Simulation summary

| Crystal | Symmetry | Theory | Result |
|---|---|---|---|
| C16H12Cl2O2 | P-1 | r2SCAN+rVV10 | electron DOS effective mass 9.4 mₑ; effective density of states for electrons at T = 300 K 7.2e+20 per cm³; E_CB2 − E_CB1 0.01 eV; hole effective mass m_h* 8.4 mₑ; m*_DOS,h 8.5 mₑ; hole effective density of states (Nv) at 300 K 6.3e+20 per cm³ |
| C20H28N6O6 | P-1, triclinic | r2SCAN+rVV10 | electron DOS effective mass 3.2 mₑ; effective density of states for electrons at T = 300 K 1.4e+20 per cm³; E_CB2 − E_CB1 0.00 eV; hole effective mass m_h* 17 mₑ; m*_DOS,h 11 mₑ; hole effective density of states (Nv) at 300 K 9.3e+20 per cm³ |
| Mg2SeBr2 | R-3m | r2SCAN+rVV10 | electron DOS effective mass 1.2 mₑ; effective density of states for electrons at T = 300 K 3.4e+19 per cm³; E_CB2 − E_CB1 1.58 eV; hole effective mass m_h* 1.2 mₑ; m*_DOS,h 3.7 mₑ; hole effective density of states (Nv) at 300 K 1.8e+20 per cm³ |
| C5H11NO | Fdd2, orthorhombic | r2SCAN+rVV10 | electron DOS effective mass 3.5 mₑ; effective density of states for electrons at T = 300 K 1.7e+20 per cm³; E_CB2 − E_CB1 0.00 eV; hole effective mass m_h* 3.4 mₑ; m*_DOS,h 3.2 mₑ; hole effective density of states (Nv) at 300 K 1.5e+20 per cm³ |
| LiAgPa2O6 | R3 | r2SCAN | electron DOS effective mass 2.4 mₑ; effective density of states for electrons at T = 300 K 9.5e+19 per cm³; E_CB2 − E_CB1 0.33 eV; hole effective mass m_h* 3.7 mₑ; m*_DOS,h 11 mₑ; hole effective density of states (Nv) at 300 K 9.3e+20 per cm³ |
| O12ReY6 | R-3, rhombohedral | r2SCAN | electron DOS effective mass 5.6 mₑ; effective density of states for electrons at T = 300 K 3.3e+20 per cm³; gap to the next-higher conduction band in the same spin channel 0.00 eV; spin splitting between the conduction band edges 0.33 eV; hole effective mass m_h* 13 mₑ; m*_DOS,h 13 mₑ |
| Ce2H2ICl3 | P3m1 | r2SCAN+rVV10 | electron DOS effective mass 16 mₑ; effective density of states for electrons at T = 300 K 1.6e+21 per cm³; gap to the next-higher conduction band in the same spin channel 0.00 eV; spin splitting between the conduction band edges 0.83 eV; m*_DOS,h 11 mₑ; hole effective density of states (Nv) at 300 K 9.7e+20 per cm³ |
| Cu2SSe3SnZn | P1, triclinic | r2SCAN | electron DOS effective mass 0.061 mₑ; effective density of states for electrons at T = 300 K 3.8e+17 per cm³; E_CB2 − E_CB1 1.69 eV; hole effective mass m_h* 0.71 mₑ; m*_DOS,h 1.0 mₑ; hole effective density of states (Nv) at 300 K 2.6e+19 per cm³ |
| RbK3(SeO4)2 | P-3m1 | r2SCAN | electron DOS effective mass 0.53 mₑ; effective density of states for electrons at T = 300 K 9.8e+18 per cm³; E_CB2 − E_CB1 1.39 eV; hole effective mass m_h* 13 mₑ; m*_DOS,h 15 mₑ; hole effective density of states (Nv) at 300 K 1.5e+21 per cm³ |
| AgAuAl2Te4 | I-4 | r2SCAN+rVV10 | electron DOS effective mass 0.12 mₑ; effective density of states for electrons at T = 300 K 9.9e+17 per cm³; E_CB2 − E_CB1 0.80 eV; hole effective mass m_h* 0.49 mₑ; m*_DOS,h 0.52 mₑ; hole effective density of states (Nv) at 300 K 9.4e+18 per cm³ |
| AgBr6LiSr2 | R3, rhombohedral | r2SCAN+rVV10 | electron DOS effective mass 0.37 mₑ; effective density of states for electrons at T = 300 K 5.7e+18 per cm³; E_CB2 − E_CB1 1.69 eV; hole effective mass m_h* 3.5 mₑ; m*_DOS,h 9.0 mₑ; hole effective density of states (Nv) at 300 K 6.8e+20 per cm³ |
| Al5N3O3 | Pmm2, orthorhombic | r2SCAN | electron DOS effective mass 0.61 mₑ; effective density of states for electrons at T = 300 K 1.2e+19 per cm³; E_CB2 − E_CB1 0.22 eV; hole effective mass m_h* 2.8 mₑ; m*_DOS,h 11 mₑ; hole effective density of states (Nv) at 300 K 9.2e+20 per cm³ |